DFT results

Calculations on CsKNO₈Cl (space group I4̄m2) with DFT (PBE) yield a theoretical band gap of 0.00 eV.